Simulation summary

PET-OMat-S (machine-learned potential) run on YAl2InN4 in Cmmm (remark: doubtful: the cell and its end members may not have kept one structure) finished: energy of mixing from YAl3N4 and YIn3N4 in the Cmmm structure = 194.6 meV/atom